Calculated properties

| Compound | Space group | Case | observed | Theory | Remark | Result |
|---|---|---|---|---|---|---|
| D019 Ti3In | P63/mmc | (0001) surface, 7.1 Å film | - | r²SCAN | - | density of states within about 0.2 eV of the Fermi energy 2.029 states/eV per atom |
| FeNiB₂ (iron nickel boride) | #38 | Ga substituting for Fe, on 1 of 6 sublattice sites | - | PBE | - | density of states within about 0.4 eV of the Fermi energy 0.455 states/eV per atom; spin polarization P close to the Fermi level -18.28 %; total spin magnetic moment of the cell 5.085 μB; highest spin magnetic moment among all atomic sites 1.245 μB |
| ordered AlP₀.₇₅Sb₀.₂₅ | #8 | - | - | LAK | doubtful: it includes the strain energy of another functional's geometry | formation enthalpy -0.56 eV atom⁻¹ |
| intermetallic TaW | #221 | - | - | rSCAN | - | volume 16.8 Å^3/atom |
| ordered W₀.₅Mo₀.₅Te₂ | #6 | - | - | vdW-DF | doubtful: it relaxed to a cell whose proportions differ from the given one's by over 8% | theoretical VBM–CBM gap 0.00 eV |
| CuPt-ordered In2PAs | R3m | (11-20) surface, 8.6 Å film | - | PBE | - | conduction band minimum below the vacuum level 4.06 eV |
| SnSb2Te4 | R-3m | - | formation enthalpy -143.6 kJ/mol (298 K, EMF measurements) | rev-vdW-DF2 | - | formation enthalpy -0.18 eV atom⁻¹ |
| intermetallic Li₂AgSn₂ | - | (001)-oriented film, thickness: approx. 10 Å, indexing: ordered cell, substitution: Na for outermost Li | - | PBE | doubtful | density of states within about 0.2 eV of the Fermi energy 0.508 states/eV per atom |
| ordered WS₁.₅Se₀.₅ | #8 | free-standing 2D crystal, 1 ML | - | rev-vdW-DF2 | doubtful | conduction band minimum below the vacuum level 3.52 eV |
| zirconium nitride chloride | - | neutral N-site vacancy in a sheet, 24-atom supercell | - | AM05 | doubtful | work function φ 4.56 eV |
| tin(II) fluoride | #225 | (1 1 1)-oriented surface, 16.7-Å-thick slab | - | LDA | - | E_surf 0.15 J m-2 |
| CsAgO (cesium silver oxide) | #139 | neutral O-site vacancy, 36-atom host supercell, chemical potentials taken from the elemental phases | - | PBE | - | ΔEf 2.62 eV |